{"compound": "rhombohedral Br3CaNa", "space_group": "R-3, #148", "method": "r2SCAN", "net magnetic moment μ [μ_B/atom]": 0.0}
{"compound": "trigonal BaFe2H6", "space_group": "P-31m, #162", "system": "spin-unpolarized", "method": "r2SCAN", "volume [Å³ per atom]": 10}
{"compound": "monoclinic BK3S3", "space_group": "P21/c, #14", "method": "r2SCAN", "shear modulus G [GPa]": 7, "elastic modulus [GPa]": 17}
{"compound": "Ti4N", "space_group": "Cmmm", "method": "r2SCAN", "volume [Å³ per atom]": 15}